r²SCAN+rVV10 gives the ligand transfer F* + SnCl4 → Cl* + SnFCl3, which hands Cl to a top Mg atom (originally bonded to 5 F) on (110) facet of MgF2 (cell area 1.58 nm²) (remark: the product has a lower form) a new Cl–Mg bond length in the product of 2.44 Å.